| formula | symmetry | case | observed | method | calculated smallest direct gap [eV] |
|---|---|---|---|---|---|
| AlInN2 | #156 | +1% equibiaxial strain in (11-20) | Al0.5In0.5N (alloy, wurtzite, P63mc): optical gap 2.56 eV (film, sputtered on sapphire, degenerate n-type 10^20-10^21 cm-3, Burstein-Moss shifted) | DD-PBE0 | 1.909 |
| MgPb2SSe2 | #44 | - | - | HSE | 1.699 |
| MgRbAs | #129 | same cell size and shape as RbMgP | - | r²SCAN | 1.999 |
| SnSi5 | I-4m2 | +3% uniaxial strain along [001] | - | GW (G0W0@HSE06) | 1.130 |